With r2SCAN+D3(BJ), we obtain for NbW3Se8 in Pmm2, #25 a density of states within about 0.4 eV of the Fermi level of 0.263 states/eV per atom.
Calculations on I on the Se site (I_{Se}) (site 1 of 3) in NbMoSSe3 in P3m1, #156 (1/12 substitution) with revTPSS yield a density of states within about 0.4 eV of the Fermi level of 0.349 states/eV per atom.
With GGA-PBE, we obtain for WN in P6_3mc, #186 a density of states within about 0.4 eV of the Fermi level of 0.654 states/eV per atom.
Calculations on YRu3B2 in P6/mmm, #191 with GGA-PBE yield a density of states within about 0.4 eV of the Fermi level of 0.664 states/eV per atom.